Crystal	Symmetry	Method	Calculated smallest direct gap [eV]
ScLaB2S6	R-3	GGA-PBEsol	2.015
SrBa2SO6	Fm-3m	HSE06@PBE	5.669
Al2PAs	P-4m2	GW (G0W0 from LDA)	2.057
SnZrPb2O6	Amm2	PBE0@PBE	4.321